MS-PBEl predicts that TiRh<sub>3</sub> (space group R-3m, No. 166) has a density of electronic states g(E) within roughly 0.4 eV on either side of the Fermi level of 0.821 states/eV per atom.
rev-vdW-DF2 gives Ta<sub>2</sub>TiSnS<sub>8</sub> (space group P-1, No. 2) a density of electronic states g(E) within roughly 0.4 eV on either side of the Fermi level of 0.398 states/eV per atom.
r2SCAN gives W<sub>2</sub>NbCN<sub>2</sub> (space group Imm2, No. 44) (constrained to the Ta<sub>2</sub>NbCN<sub>2</sub> lattice) a density of electronic states g(E) within roughly 0.4 eV on either side of the Fermi level of 0.348 states/eV per atom.
vdW-DF-cx predicts that YZrP<sub>2</sub> (space group C2/m, No. 12) has a density of electronic states g(E) within roughly 0.4 eV on either side of the Fermi level of 0.380 states/eV per atom.
r2SCAN gives Cu<sub>3</sub>CdZn<sub>2</sub>S<sub>6</sub> (space group P3m1, No. 156) a density of electronic states g(E) within roughly 0.4 eV on either side of the Fermi level of 0.530 states/eV per atom.
vdW-DF3-opt2 gives SrNiRuGe2 (space group F222) a density of electronic states g(E) within roughly 0.4 eV on either side of the Fermi level of 0.448 states/eV per atom.
HSE06 predicts that L10 PtPd (constrained to the MnPd lattice) has a density of electronic states g(E) within roughly 0.4 eV on either side of the Fermi level of 0.926 states/eV per atom and a maximum zone-centre phonon frequency ω<sub>max</sub> of the modelled cell of 182.3 1/cm.
PBEsol gives Sc<sub>3</sub>Zr<sub>2</sub>TiCo<sub>6</sub> (space group Cmmm, No. 65) a density of electronic states g(E) within roughly 0.4 eV on either side of the Fermi level of 0.777 states/eV per atom, a degree of spin polarisation around E<sub>F</sub> of 6.57 %, a VRH shear modulus G of 59.42 GPa, an aggregate Young's modulus Y (VRH) of 155.7 GPa, a maximum zone-centre phonon frequency ω<sub>max</sub> of the modelled cell of 292.9 1/cm and a largest single-site spin moment (m<sub>max</sub>) of 0.636 Bohr magnetons.